rev-vdW-DF2//r²SCAN+rVV10 run on amorphous SiO2 surface with an OH density of 4.1 nm⁻², reaction O-H* + AlEt3 → O-AlEt2* + C2H6 (AlEt3 = triethylaluminium), 1.45 nm² supercell (remark: not checked against measurements; one patch of a glass that a learned potential made; the slab has a lower form) finished: reaction energy (from the separated reactants to the adsorbed products) = -2.79 eV, reaction energy (from the separated reactants to the separated products) = -2.56 eV, desorption energy of the gaseous product = 0.23 eV
r²SCAN run on low-density non-crystalline InGaZnO4 (mass density 5.53 g/cm³), O atom (bonded to 2 Ga; 3.32 Å from the defect) at interstitial H (charge -1; as a hydroxyl; nearest metals Zn at 2.4 Å, Zn at 2.6 Å, In at 2.8 Å, Zn at 3.2 Å and In at 3.3 Å) (remark: not checked against measurements; a learned potential made the glass; metals trap two of the electrons, and in HSE06 such forms are almost never as stable as charge +1; without the cell's charged background, about 0.2 eV higher per unit of positive charge; with the core hole its sign may differ) finished: initial-state O 1s binding-energy shift (relative to its element's mean in the defect-free film) = -0.66 eV, initial-state O 1s binding-energy shift (relative to the same atom without the defect) = 0.08 eV
r²SCAN with HSE06 band edges run on silicon-I, Ti interstitial defect (remark: a lower state may be missing; less sure for a partly filled d or f shell; a charge may not be stable) finished: transition level above valence band (+2/+1) = 0.16 eV, transition level below conduction band (+2/+1) = 0.98 eV; vs expt.: Si (Fd-3m): defect level above the valence band = 0.29 eV (for Ti, double donor, interstitial Ti, trap H180, apparent activation energy, DLTS), defect level above the valence band = 0.25 eV (for Ti, double donor, H180 level, usually assigned to interstitial Ti)
LDA on r²SCAN+rVV10 geometries run on slab model of the orthorhombic Pca21 ZrO2 (101) surface (free-standing, 8 cation layers), polar direction c, strained -3% along both in-plane directions, no surface passivation, sides designated by the polarization of the bulk-truncated slab (remark: not checked against measurements; the film left that phase as it relaxed, and what it became depends on the search) finished: excess energy per surface area (mean of both faces, relative to the equally strained crystal) = 1.992 J/m², energy relative to the bulk monoclinic (P21/c) phase without strain = 611.3 meV per cation, vacuum level at the polarization's positive face minus that at its negative face = 0.00 eV
CCSD(T)//ωB97X-D3(BJ) run on gas-phase formation of WClF5 and HF from WF6 and HCl by protonolysis (remark: the same calculation in ωB97M-V missed its lab check on activation energies; part of the path wasn't followed, so the barrier may be higher; its basis overbinds saddles with such heavy atoms, so the barrier is probably too low) finished: activation enthalpy at 298 K (from separated reactants, singlet path) = 107.5 kJ/mol
r²SCAN + a wind-force scattering model run on tungsten (Im-3m, #229), Mo solute–vacancy exchange jump into a neighboring W site, jump vector (0.5, 0.5, 0.5) in fractional coordinates, jump length 2.74 Å (remark: this method missed its lab check; the calculated sign isn't robust; its sign is often wrong in transition metals) finished: electron-wind coefficient K, the wind's effective charge times the resistivity (negative if pushed along the electron flow) (current along the jump) = -25 μΩ cm
ωB97M-V//ωB97X-D3(BJ) run on the gas-phase dissociation MgClBr⁺ → MgBr + Cl⁺ (remark: not checked against measurements) finished: dissociation energy at 0 K = 7.09 eV
r²SCAN+rVV10 run on 1,3-dimethylimidazol-2-ylidene adsorbed on Mo(110), with half a layer of O in threefold hollows (2×1), adsorbed without dissociation, 0.89/nm² finished: net Bader charge on the adsorbate = 0.13 e, work function change on adsorption = -1.72 eV
RPBE//r²SCAN+rVV10 run on α-AlF3(01-12) with one extra AlF3 formula unit, reaction Al* + 3 F* + 3 H(Me2amd)(g) → Al(Me2amd)3(g) + 3 HF(g) (Me2amd = N,N'-dimethylacetamidinate) at the added Al atom (originally bonded to 5 F), 1.92 nm² surface cell (remark: r2SCAN+rVV10 missed its lab check on which materials etch) finished: overall reaction energy per atom removed = 3.37 eV
r²SCAN+rVV10 run on hydroxylated bixbyite In2O3(111) surface with 3.4 bridging OH/nm², band of the In-O stretch of OH bonded to Hf and In (mixed with the skeletal bend at Hf bonded to three Cl and two O; skeletal bend at OH bonded to three In; one mode per cell) at the reacting site after the step O-H* + HfCl4 → O-HfCl3* + HCl, cell area 1.8 nm² (remark: not checked against measurements; the product may have lower forms; less sure, as it couples to atoms that were held) finished: infrared intensity (per cell, field normal to the surface) = 2.9 km/mol
r²SCAN+rVV10//rev-vdW-DF2 run on surface reaction OSiO_ads → SiO_ads + O_ads on IrAl(110), Al/Ir termination (remark: the same calculation in rev-vdW-DF2 missed its lab check) finished: activation barrier from the adsorbed reactant = 1.28 eV
HSE06 (relaxed in HSE06) run on O interstitial in amorphous In-Ga-O (In:Ga = 1:5), site relaxing to a peroxide at q = 0, first O: d(O–Ga) = 1.85, 2.34 Å, second O: d(O–Ga) = 1.96 Å, d(O–In) = 2.18 Å (remark: a learned potential made the glass; not checked against measurements, and a related check on crystals missed; one site in one model; includes a lasting rearrangement of the glass) finished: transition level below conduction band (0/-1) = 1.20 eV, transition level below conduction band (-1/-2) = 1.86 eV, transition level above valence band (0/-2) = 1.79 eV, transition level above valence band (0/-1) = 2.13 eV, transition level above valence band (-1/-2) = 1.46 eV
RPBE on rescaled r²SCAN geometries run on Mo3Al (Pm-3n, #223), bound O–vacancy pair, with the vacancy on the Al site, (remark: not checked against measurements) finished: log10 of the vacancies per host atom needed to trap half of the O (100 °C) = -23.1, log10 of the vacancies per host atom needed to trap half of the O (400 °C) = -13.0, log10 of the vacancies per host atom needed to trap half of the O (800 °C) = -8.2
B2GP-PLYP-D3(BJ)//ωB97X-D3(BJ) run on electron-impact cracking of Co(SiH3)(CO) gas to Co(CO)⁺ + SiH3 + 2e⁻ (remark: not checked against measurements) finished: thermochemical threshold energy at 0 K = 9.56 eV
RPBE//r²SCAN+rVV10 run on Ge(001) surface with a 2×1 surface unit cell and H termination, reaction SiCl2(g) + H* → SiHCl2* (insertion in a surface bond) at a surface Ge atom, 2.56 nm² surface cell (remark: not checked against measurements) finished: adsorption energy before reaction (negative if bound) = 0.15 eV, reaction energy (from the separated reactants to the product) = -1.22 eV
r²SCAN+rVV10 run on chlorinated m-HfO2(-111) with 9.2 Cl/nm², reaction Hf* + 4 Cl* + NH3(g) → Hf vacancy + HfCl4(NH3)(g) at a top Hf atom (originally bonded to 4 O and 3 Cl), 1.31 nm² surface cell (remark: not checked against measurements; includes the strain of a crowded layer; may include a rearrangement of the surface) finished: overall reaction energy per atom removed = 0.44 eV
PBE0-D3(BJ)//ωB97X-D3(BJ) run on electron-impact cracking of MoF4(OH) gas to MoF4⁺ + OH + 2e⁻ (remark: not checked against measurements) finished: thermochemical threshold energy at 0 K = 12.75 eV
HSE06 ΔSCF on r²SCAN+rVV10 geometries run on clean AlN(10-10) surface, surface Al atom (bonded to 3 N, and to O of the adsorbate; 0.1 Å below the adsorbate-free surface's top heavy atom) beside intact adsorbed H2O2, adsorbed at a surface density of 1.08 × 10¹⁴ per cm² (remark: its lab check passed, but had no case like this; at best metastable, as a reacted form is lower) finished: core-level Al 2p3/2 binding-energy shift (relative to the substrate's own line) = 0.59 eV
r²SCAN+rVV10 run on sulfur adatom on free-standing single-layer 1T-PtS2 finished: most stable charge with Fermi level in mid gap = 0.00 e
r²SCAN ΔSCF on r²SCAN+rVV10 geometries run on bare Ir(111) slab, C atom (bonded to 3 H and C; C-C 1.51 Å) of intact adsorbed acetylacetone (enol), adsorbed at a surface density of 0.98 × 10¹⁴ per cm² (remark: not checked against measurements) finished: core-level C 1s binding-energy shift (relative to C bonded to 3 H and C in gaseous Hacac, 1.50 Å from its heavy neighbour, after adding the adsorbate-free surface's work function) = -1.24 eV, initial-state part of the C 1s shift (relative to C bonded to 3 H and C in gaseous Hacac, 1.50 Å from its heavy neighbour, after adding the adsorbate-free surface's work function) = 0.94 eV, final-state (screening) part of the C 1s shift (relative to C bonded to 3 H and C in gaseous Hacac, 1.50 Å from its heavy neighbour, after adding the adsorbate-free surface's work function) = -2.18 eV
scalar-relativistic Hartree-Fock run on single gas-phase pair of neutral B atoms, ΔE = E_pair − ΣE_atom, lowest electronic state identified (remark: not checked against measurements) finished: interaction energy (0.6 Å apart) = 54.55 eV, interaction energy (0.7 Å apart) = 36.33 eV, interaction energy (0.8 Å apart) = 24.07 eV, interaction energy (0.9 Å apart) = 15.46 eV, interaction energy (1 Å apart) = 8.009 eV, interaction energy (1.1 Å apart) = 2.912 eV
r²SCAN+rVV10 run on amorphous HfAl2O5, reaction Al-O + NH3 → Al-NH2 + H-O of one molecule with one Al-O bond, at one 1.79 Å bond picked as typical, with the attacked Al bonded to 4 O, and the leaving O to 1 Al and 2 Hf at angles of 120° and 128° to the bond (remark: a learned potential made the glass; other bonds change too; rough, as the saddle's unstable mode wasn't resolved; the attacked bond doesn't fully break; a higher saddle may lie on the way) finished: zero-point correction to the transition-state energy (relative to the free gas and the empty glass) = 0.07 eV
ωB97M-V/C-PCM//B3LYP-D4 run on Ge–Ge bond-breaking reaction between water and GeH2(GeH3)-GeH3 (a cluster representing germanium) under aqueous conditions with HF as the assisting species, adduct-free direct pathway, 1 M etchant, 3 added explicit waters (remark: this method missed its lab check; the change with temperature is unreliable; ωB97M-V's barriers for Ge and SiGe are far above those from measured etch rates) finished: log10 of the Eyring rate per bond in s⁻¹ (80 °C, 1 mol/L of etchant) = -15.5
B2GP-PLYP-D3(BJ)//ωB97X-D3(BJ) run on the gas-phase ion-pair formation e⁻ + ZrCp(NH2)3 → Zr(NH2)3⁺ + Cp⁻ + e⁻ (remark: not checked against measurements) finished: thermochemical threshold energy at 0 K = 8.18 eV
rev-vdW-DF2 run on Rh(EtCp)(CO)2 adsorbed on Rh(111) (remark: this method missed its lab check) finished: adsorption energy (negative if bound) = -3.37 eV, formation energy (against Rh(s), CH4(g), H2O(g) and H2(g)) = 7.86 eV
transition-state theory on HSE06-D3(BJ)//r²SCAN+rVV10 run on β-ZrF4(100) + 1 ZrF4 unit, ligand transfer F* + SiHCl(CH3)2 → Cl* + SiHF(CH3)2, which hands Cl to the added Zr atom (originally bonded to 6 F), 1.54 nm² surface cell (remark: r2SCAN+rVV10 missed its lab check on barriers; a lower path may exist) finished: log10 of the rate of crossing the barrier in s⁻¹ (from the gas at 1 Torr, per free site, 150 °C) = -1.7, log10 of the rate of crossing the barrier in s⁻¹ (from the gas at 1 Torr, per free site, 250 °C) = -1.4, log10 of the rate of crossing the barrier in s⁻¹ (from the gas at 1 Torr, per free site, 350 °C) = -1.2, log10 of the rate constant of crossing the barrier in s⁻¹ (from the adsorbed state, 150 °C) = 3.4, log10 of the rate constant of crossing the barrier in s⁻¹ (from the adsorbed state, 250 °C) = 5.0, log10 of the rate constant of crossing the barrier in s⁻¹ (from the adsorbed state, 350 °C) = 6.1
ωB97M-V//ωB97X-D3(BJ) run on reactant complex of the gas-phase reaction Al(CH3CH(CH3)O)(CH3)2 + Si(NH2)4 → Al(CH3CH(CH3)O)(CH3)(NH2) + Si(CH3)(NH2)3, singlet; second reactant: a molecular model of an amino group; surface modeled: silicon nitride (remark: not checked against measurements) finished: enthalpy at 298 K relative to the separated reactants = -116.6 kJ/mol
HSE06 run on oxygen atom at a regular site near the amorphous Al2O3/amorphous InGaZn4O7 interface, 3.8 Å into the amorphous InGaZn4O7 from interface 2, total charge +1, reaction: among the atoms of O-H, a step that breaks Zn-O, Zn-O and O-H and forms Zn-O and O-H (remark: one path at one site in one model; not checked against measurements) finished: reaction energy (final less initial state) = 0.42 eV
LAK on r²SCAN geometries run on amorphous In-Ga-Zn-O (In:Ga:Zn = 5:1:3), In atom (bonded to 6 O; 2.38 Å from the defect) at an O vacancy (charge +2; the missing O was bonded to 4 In; nearest metals In at 2.2 Å, In at 2.4 Å, In at 2.4 Å, In at 2.4 Å and Zn at 3.6 Å) (remark: such values missed their lab check, which had only other elements; a learned potential made the glass) finished: quadrupole coupling C_Q of ¹¹⁵In = 180 MHz
r²SCAN run on silver (Fm-3m, #225), Ag-site Fe at the energy barrier top for 1/6[11-2] shear on (111) (remark: not checked against measurements) finished: segregation energy (on the site nearest the fault plane, negative if bound) = 0.014 eV, segregation energy (on the lowest site near the fault, negative if bound) = 0.003 eV, change in the fault energy per 1% of sites (estimated for a dilute random solution) = 0.4 mJ/m²
r²SCAN run on Hf0.5Zr0.5O2:Sn (6.25 cat%) in the monoclinic P21/c phase, 0 GPa, Hf15Zr15Sn2O64 quasirandom supercell, single configuration (remark: not checked against measurements) finished: energy relative to the polar Pca21 phase = -50.9 meV per formula unit
LAK + Landauer transport run on interstitial C at the Σ11 (113)[1-10] symmetric tilt grain boundary in L12 Al3Sc, solute coverage 1.81 atoms/nm² (remark: the same calculation in r2SCAN missed its lab check on pure metals' clean boundaries; may not be converged) finished: specific resistance added to the clean boundary's = 0.25 fΩ m², specific resistance = 2.03 fΩ m², mean electron reflection probability = 53.7 %, Landauer conductance per area = 0.2645 ×10¹⁵ S/m²